- Ir3Y2Si5 (110) (space group #72), Si-terminated, with 2 Ir beneath: r2SCAN meta-GGA E_vac − E_F 4.82 eV
- ZrBa4O6 (01-12) (space group #167), O-terminated, with Ba beneath, from the bulk band edges: HSE06 hybrid DFT electron affinity χ 0.66 eV
- CrVO4-type InPO4, Mg(In): r²SCAN with HSE06 band edges (remark: further charges may be stable) ZPL position for electron capture by a center of charge 0 2.92 eV, d_FC (electron capture, initial charge state 0) 1.44 eV, average phonon energy ⟨ħω⟩ for electron trapping at a defect of charge 0 92 meV, lower-bound estimate of the Huang–Rhys parameter S for electron trapping in charge state 0 15.7, configuration-coordinate crossing-point barrier for electron capture by the 0 charge state 0.39 eV, luminescence band maximum for radiative capture of an electron by the defect with charge 0 1.49 eV
- Bi2Co2NbSc (001) (space group #31), terminated by a half-occupied layer of Co, with ScBi beneath, from the bulk band edges: HSE06 hybrid DFT electron affinity χ 2.98 eV
- YSeF (space group #11), Y(i), at the chemical potential limit most favorable to the defect: r²SCAN with HSE06 band edges formation energy at the VBM for charge state -3 13.48 eV
- ordered InAs0.75P0.25 (010) (space group #25), InAs-terminated, with InP beneath, from the bulk band edges: HSE06 hybrid DFT electron affinity χ 4.63 eV
- BiCuOSe (space group P4/nmm), (102) surface, ending in CuO over Se, from the bulk band edges: HSE06 hybrid DFT electron affinity χ 3.82 eV
- ErMoB4 (space group Pbam), (100) surface, ending in B (out of ErMoB) over B, ErMo (out of ErMoB) and B: r2SCAN meta-GGA E_vac − E_F 4.40 eV